* orthorhombic CaSrGeS4 [Fdd2]: PET-OMat-S (machine-learned potential) incompressibility 42 GPa
* orthorhombic ZnSr2Sb2 [Cmc2_1]: DFT (PBEsol) average volume per atom 31 Å^3/atom
* Pd3Sn [I4/mmm], (100) surface, 8.1 Å film: DFT (r2SCAN) density of states within about 0.2 eV of the Fermi energy 0.447 states/eV per atom
* orthorhombic Ni4Pt2FeMn [Pmm2], Au_{Pt} center (next to 4 Mn, 6 Ni and 2 Pt), 1-in-8 replacement: DFT (PBEsol) density of states within about 0.4 eV of the Fermi energy 0.771 states/eV per atom, spin polarisation of the electronic states near the Fermi level -19.51 %, net spin magnetisation per cell 38.58 μB, maximum site-projected spin moment 3.509 μB
* tetragonal Ag2Pd5Zr(100) [I4/mmm], 10.1 Å slab: DFT (r2SCAN) work function 4.5 eV
* BiSO3F [P21/m], (010) surface, 14.2 Å film: hybrid DFT (HSE06) (remark: doubtful: it includes the strain energy of another functional's geometry) surface energy γ 0.2 J/m^2
* trigonal Pb2GaLiO6 [P-31m], lead-site vanadium, 1-in-6 replacement: DFT-LDA (remark: doubtful: it includes the strain energy of another functional's geometry) ΔE_sub -4.6 eV
* Sc6IrSb2 [P-62m]: hybrid DFT (HSE06) (remark: doubtful: it includes the strain energy of another functional's geometry) E_form -0.9 eV/atom
* Rb5Co2O4 [P-1], Ir substituting for Co (3-fold site), 1 in 8: DFT (PBEsol) calculated ε(lowest unoccupied) − ε(highest occupied) 0.022 eV
* TiRh6Al5 [Cmmm], (010) surface, 12.6 Å film: DFT (PBEsol) density of states within about 0.2 eV of the Fermi energy 0.390 states/eV per atom
* tetragonal Cu2V(101) [I4/mmm], 9.8 Å slab: hybrid DFT (HSE06) (remark: doubtful: it includes the strain energy of another functional's geometry) surface energy γ 2.1 J/m^2
* monoclinic ordered Sn0.5Ge0.5Se [P2_1/c], neutral Ge_{Se} center (next to 2 Ge and 1 Sn), pure-element reservoirs, 32-atom supercell: BEEF-vdW (remark: doubtful: it includes the strain energy of another functional's geometry) E_f 2.1 eV
* NiCu4 [I4/m], (110) surface, 7.9 Å film: DFT-LDA work function 4.8 eV
* monoclinic Hf3GeO8 [P2/m], neutral Va_{Hf} center (site 1 of 2), pure-element reservoirs, 24-atom supercell: vdW-DF-cx (remark: doubtful: it includes the strain energy of another functional's geometry) E_f 17.5 eV
* orthorhombic Cu3Ag2Pt(110) [Pmmm], 6.6 Å slab: hybrid DFT (HSE06) work function 4.7 eV
* trigonal AgCo2(10-11) [P-3m1], 4.5 Å slab: MACE-MPA-0 (machine-learned potential) surface energy γ 1.4 J/m^2
* Y6GaTe5 [C2/m], (010) surface, 12.8 Å film: DFT (r2SCAN) density of states within about 0.2 eV of the Fermi energy 0.605 states/eV per atom
* tetragonal SnCu2Au2Sb(100) [I4mm], 8.3 Å slab: HISS (remark: doubtful) density of states within about 0.2 eV of the Fermi energy 0.277 states/eV per atom
* Y6AlSb2 [P-62m], neutral C interstitial, 27-atom cell: r2SCAN+SOC density of states within about 0.4 eV of the Fermi energy 1.076 states/eV per atom
* monoclinic Ga4BNP4(010) [Cm], 3.6 Å slab: DFT (r2SCAN) surface energy γ 0.5 J/m^2
* rhombohedral AgP2BiSe6 [R-3], two-dimensional (2D) nanosheet, 2-layer slab: r2SCAN+D3(BJ) directionally averaged hole effective mass (harmonic mean) 1.136 m_e
* hexagonal Pt2Co [P-62m]: MEAM (force field) average volume per atom 14 Å^3/atom
* BeO [P63/m], (0001) surface, 5.5 Å film: hybrid DFT (HSE06) average nearest-neighbor distance ⟨dNN⟩ 1.537 Å, extent of the slab's atomic coordinates along the surface normal 4.088 Å, separation of the closest pair of atoms 1.504 Å
* Ba2BiSbO6 [C2/m], Hf substituting for Bi, 1 in 4: DFT (PBEsol) ΔE_sub -5.5 eV
* hexagonal Al3NiIr2Ti3 [P-62m], neutral Va_{Ti} center, 27-atom simulation cell: DFT (r2SCAN) density of states within about 0.4 eV of the Fermi energy 0.529 states/eV per atom
* Rh2AgGa2 [P4/mbm], (100) surface, 7.1 Å film: hybrid DFT (HSE06) (remark: doubtful: it includes the strain energy of another functional's geometry) surface energy γ 1.7 J/m^2
* tetragonal B2AsP [P-4m2]: GFN1-xTB (tight binding) excess enthalpy over a mechanical mixture of F-43m BP and F-43m BAs 14.91 meV/atom
* monoclinic Cu3Ni [C2/m], neutral Va_{Cu} center (site 3 of 3), 32-atom simulation cell: DFT (PBEsol) (remark: doubtful: it relaxed to a cell whose proportions differ from the given one's by over 8%) density of states within about 0.4 eV of the Fermi energy 0.593 states/eV per atom
* monoclinic VZrHf2S8 [P2/m], P_{S} center (next to 2 Hf and 1 V), 1-in-16 replacement: vdW-DF-cx (remark: doubtful: it includes the strain energy of another functional's geometry) ΔE_sub 2.1 eV
* Ba2Pt4Ga3Sb [C222], Sr substituting for Ba, 1 in 6: DFT (PBEsol) density of states within about 0.4 eV of the Fermi energy 0.423 states/eV per atom
* δ-Al3Ni2 [P-3m1], Pd substituting for Al (6-fold site), 1 in 18: r2SCAN+rVV10 ΔE_sub 1.8 eV
* MoAl2Cu3 [C2]: HISS (remark: doubtful: a missing or small moment may come from starting with too little spin, or none) density of states within about 0.4 eV of the Fermi energy 0.363 states/eV per atom